When hexagonal TlFe3Se3 [P63/m] is calculated with r2SCAN meta-GGA, the density of states within about 0.4 eV of the Fermi level is 0.668 states/eV per atom, the spin polarisation near the Fermi level is 1.21 % and the largest spin moment on one atom is 2.471 μB.
We ran DFT (PBEsol) on orthorhombic NbZr2N3 [Fmmm] and found that its density of states within about 0.4 eV of the Fermi level is 0.405 states/eV per atom.
When orthorhombic NbTa2CN2 [Imm2] is calculated with DFT (PBE), the density of states within about 0.4 eV of the Fermi level is 0.239 states/eV per atom.
When face-centered cubic barium is calculated with DFT (PBEsol), the density of states within about 0.4 eV of the Fermi level is 1.698 states/eV per atom, the Drude plasma energy (mean over directions) is 2.915 eV, the resistivity times mean free path, ρλ (mean over directions) is 20.17 10⁻¹⁶ Ω m² and the energy relative to the bcc structure is 15.62 meV/atom.